{"compound": "B diffusion along the (20-21)[1-210] symmetric tilt grain boundary in hcp Ru", "method": "GGA-PBEsol", "remark": "the same calculation in r2SCAN missed its lab check", "ΔE for moving the solute from its most stable bulk Ru site to the segregation site (negative = downhill) [eV]": -1.64}